First-principles data

Compound & Case & Functional & Remark & Result \\
\hline
aqueous Si-O scission with HF$_{2}$⁻ as the etching species (SiF$_{3}$-OSi(OH)$_{3}$ cluster for SiO$_{2}$) & 3 further explicit waters, etchant at 1 mol/L, associative path & LC-ωPBE-D3(BJ)/SMD//B3LYP-D4 & this method missed its lab check; in ωB97M-V/SMD it lies below a neighboring minimum, so is no barrier from that side & free energy of the H-transfer transition state TS3 relative to the isolated reactants at 25 °C -39.6 kJ/mol \\
the gas-phase reaction LaCp2I → LaCp2 + I & - & CCSD(T)//PBE0-D3(BJ) & not checked against measurements; a large T1 diagnostic & bond dissociation enthalpy, ΔH_298 402.0 kJ/mol \\